First-principles data

formula, space group, case, method, remark, surface energy [J/m²], lab value
zirconium(IV) oxide, P4_2/nmc, "(101)-oriented surface, film 8.8 angstroms in thickness", DFT-PBEsol, -, 1.2, "ZrO2 (tetragonal, P42/nmc): mean surface energy = 0.9 J/m² (powder, nanostructure, surface enthalpy, nanocrystalline, area from XRD crystallite size, oxide melt solution calorimetry)"
TiGeSi, Fdd2, "(010)-oriented surface, film 10.8 angstroms in thickness", MS2, doubtful: it includes the strain energy of another functional's geometry, 2.0, -
Ni, Fm-3m, "(111) surface, 10.0 Å film", DFT-PBEsol, -, 2.3, Ni (Fm-3m): mean surface energy = 1.73 J/m²
RhNiAl2, P4/mmm, "(110)-oriented surface, film 8.4 angstroms in thickness", PET-OMat-S (machine-learned potential), -, 1.6, -
indium monobismuthide, F-43m, "(110)-oriented surface, film 9.5 angstroms in thickness", DFT-PBEsol, -, 0.3, -
Ca4CTeI2, C2/m, "(010)-oriented surface, film 10.4 angstroms in thickness", DFT-PBEsol, doubtful: it includes the strain energy of another functional's geometry, 0.6, -
hexagonal Pd2Ge, -, "(10-10)-oriented surface, film 17.4 angstroms in thickness", DFT-PBEsol, -, 1.6, -
hcp elemental cadmium, P6_3/mmc, "(10-10)-oriented surface, film 10.2 angstroms in thickness", WC, doubtful: it includes the strain energy of another functional's geometry, 0.5, Cd (phase not stated): mean surface energy = 0.67 J/m² (573 K)
hexagonal lanthanum sesquioxide, P-3m1, "(0001)-oriented surface, film 12.1 angstroms in thickness", DFT-PBEsol, -, 0.8, -
Pt2CdSn, P-6m2, "(11-20) surface, 6.2 Å film", DFT-r2SCAN, doubtful: it includes the strain energy of another functional's geometry, 1.1, -
SrMgO2, Pnma, "(001)-oriented surface, film 16.3 angstroms in thickness", SevenNet-l3i5 (machine-learned potential), -, 1.0, -
Sn3SeTe2, P-3m1, "(11-20)-oriented surface, film 4.4 angstroms in thickness", PET-OMat-S (machine-learned potential), -, 0.1, -
HfTiGeSi3, C2, "(100) surface, 4.3 Å film", DFT (LDA), -, 1.8, -
CoPtNi, I4mm, "(110)-oriented surface, film 5.6 angstroms in thickness", PET-OMat-S (machine-learned potential), -, 2.2, -
stishovite (SiO2), P42/mnm, "(001) surface, 8.0 Å film", DFT-r2SCAN, doubtful: it includes the strain energy of another functional's geometry, 2.8, SiO2 (phase not stated): mean surface energy = 0.287 J/m² (surface free energy in vacuo)
CdSnSb2, R3m, "(11-20)-oriented surface, film 6.9 angstroms in thickness", DFT-PBEsol, -, 0.4, -
titanium(IV) oxide-II, Pbcn, "(010)-oriented surface, film 11.0 angstroms in thickness", DFT-PBEsol, -, 1.0, "TiO2 (rutile, P42/mnm): mean surface energy = 2.2 J/m² (surface enthalpy)"
MnNiTe2, P-3m1, "(10-10)-oriented surface, film 3.5 angstroms in thickness", DFT-PBEsol, -, 0.6, -
lithium indate, R-3m, "(11-20)-oriented surface, film 7.9 angstroms in thickness", DFT (LDA), doubtful: it includes the strain energy of another functional's geometry, 1.6, -
L11 PtCu, R-3m, "(11-20)-oriented surface, film 5.5 angstroms in thickness", MACE-MPA-0 (machine-learned potential), -, 1.8, -
cotunnite-type SrH2, Pnma, "(001) surface, 10.8 Å film", rSCAN, doubtful: it includes the strain energy of another functional's geometry, 0.6, -
CrB-type nickel monoboride, -, "(001)-oriented surface, film 7.4 angstroms in thickness", DFT-PBE, doubtful: it includes the strain energy of another functional's geometry, 2.5, -
TiAl2, Cmmm, "(010)-oriented surface, film 6.1 angstroms in thickness", DFT-r2SCAN, -, 1.7, -
Cd2SeS, Pmn2_1, "(100)-oriented surface, film 8.6 angstroms in thickness", DFT-r2SCAN, -, 0.4, -